Simulation summary

[DFT-r2SCAN] Rh2CuAl (110) surface (space group Fm-3m), 4.2-Å-thick slab: surface energy = 2.14 J/m^2